First-principles data

| Compound | Symmetry | Case | Method | Remark | Result |
|---|---|---|---|---|---|
| rhombohedral LAO | - | magnesium dopant on an aluminum site next to a silicon dopant on an aluminum site (MgAl–SiAl), most favourable atomic arrangement for each defect charge | HSE06 | not checked against measurements | transition level above valence band (+1/0) 0.21 eV |
| Co_Mo–V_Se complex in free-standing monolayer 2H-MoSe2 | - | - | r²SCAN+rVV10 | such values missed their lab check | transition level above valence band (+1/0) 0.22 eV; transition level below conduction band (+1/0) 1.35 eV; transition level relative to the vacuum level (+1/0) -5.36 eV; transition level above valence band (0/-1) 1.06 eV; transition level below conduction band (0/-1) 0.51 eV; transition level relative to the vacuum level (0/-1) -4.52 eV |
| cadmium telluride | - | yttrium dopant on a cadmium site (YCd) | DD-RSH-CAM + a hydrogenic model with r²SCAN's band mass | spin-orbit coupling matters here, and is left out; this method missed its lab check | transition level above valence band (+1/0) 1.95 eV; transition level below conduction band (+1/0) 0.01 eV |
| yttrium aluminum garnet (Y3Al5O12) | - | bromine dopant on an oxygen site (BrO) | DD-RSH-CAM | an unsure finite-size correction; a lower state may be missing; the carriers may be the host's own; a charge may not be stable; the host's gap may be too wide; this method missed its lab check | transition level above valence band (+5/+2) 1.55 eV; transition level below conduction band (+5/+2) 6.53 eV |
| monoclinic ZrO2 | P21/c | vanadium (V, which isn't a vacancy) on Zr's site, in its lowest form at each charge | DD-r²SCAN | not checked against measurements | transition level above valence band (+1/0) 2.00 eV; pressure coefficient of the transition level's height above the valence band (+1/0) -15 meV/GPa; pressure coefficient of the transition level's depth below the conduction band (+1/0) 17 meV/GPa |
| interstitial O in amorphous In-Zn-O with an In/Zn atomic ratio of 5/1 | - | at a site where it sits at charge 0 as a peroxide ion, one O bonded to Zn at 2.02 and 2.04 Å and In at 2.26 Å, the other O to In at 2.14 and 2.15 Å | HSE06 | a learned potential made the glass; not checked against measurements, and a related check on crystals missed; one site in one model; includes a lasting rearrangement of the glass | transition level above valence band (0/-2) 1.39 eV |
| wurtzite GaN | P63mc | As on N's site next to Li on Ga's site, in its lowest form at each charge | HSE06 | its two charges lie on unlike sites or axes; not checked against measurements | transition level above valence band (0/-1) 1.40 eV; pressure coefficient of the transition level's height above the valence band (0/-1) 26 meV/GPa; pressure coefficient of the transition level's depth below the conduction band (0/-1) 12 meV/GPa |
| ZnInGaO4 | R3m | K on Ga's site | DD-RSH-CAM | the host's gap may be too wide | transition level above valence band (0/-1) 1.90 eV; transition level below conduction band (0/-1) 2.58 eV |